Computed values

a-HfO2 with an OH site density of 6.7 sites/nm², tetrakis(dimethylamido)hafnium adsorbed on a full inhibitor layer of octylphosphonic acid (bound by OctPO3H2 + OH* → PC8H17O3* + H* + H2O; 5.0 per nm²), less one molecule per cell,, 1.19 nm² surface unit cell by ωB97M-V//r2SCAN+rVV10 (remark: not checked against measurements; one patch of a glass that a learned potential made; the reference layer relaxed to a lower form) => molecular adsorption energy, E(surface + molecule) − E(surface) − E(molecule) -0.83 eV
clean TiN(100), reaction [C4H9S]* + MoO2(acac)2 → acac* + [C4H9S]MoO2(acac) (MoO2(acac)2 = bis(acetylacetonato)dioxomolybdenum) at a full inhibitor layer of butanethiol (bound by BuSH → C4H9S* + ½ H2; 5.6 per nm²), less one molecule per cell,, lateral cell area 1.78 nm², under 10 Pa of gas by transition-state theory on optB88-vdW//r2SCAN+rVV10 (remark: not checked against measurements; a higher saddle may lie on the way; a structure isn't fully relaxed; from a constrained structure, not a true saddle; the reference layer relaxed to a lower form; with estimated vibrations) => log10 of the reactive sticking probability at 250 °C -32.3
amorphous SiO2 with 4.1 OH per nm², reaction O-H* + AlHMe2 → O-AlHMe* + CH4 (AlHMe2 = hydridodimethylaluminium) at a full inhibitor layer of (dimethylamino)trimethylsilane (bound by SiMe3(NMe2) + H* → SiC3H9* + C2H7N; 2.8 per nm²), 1.45 nm² cell, gas at 10 Pa by transition-state theory on optB88-vdW//r2SCAN+rVV10 (remark: not checked against measurements; one patch of a glass that a learned potential made; the slab has a lower form; with estimated vibrations) => log10 of the net rate per site in s⁻¹ at 150 °C, ignoring competing reactions -2.4, log10 of the net rate per site in s⁻¹ at 250 °C, ignoring competing reactions -2.4, log10 of the net rate per site in s⁻¹ at 350 °C, ignoring competing reactions -2.3
clean Ru(0001), RuO4 adsorbed on a full inhibitor layer of 1-hexyne (bound by BuCCH → C6H9* + ½ H2; 6.3 per nm²), 1.57 nm² surface unit cell by r2SCAN+rVV10 (remark: the adsorbed precursor is ionized, so this holds only at about one per cell) => smallest separation between an Ru atom of the molecule and an H atom of an inhibitor 3.04 angstrom, Ru height of the precursor above the pristine layer's top heavy atom 2.5 angstrom, Q_Bader(adsorbate) -0.43 e